DFT results

With MACE-MPA-0 (machine-learned potential), we obtain for chalcopyrite AgAlSe2 (+0.5% uniaxial strain along [001]) an energy difference ΔE with respect to the unstrained lattice of 0.048 meV atom⁻¹ and a uniaxial tensile stress (negative in compression) of 0.121 GPa.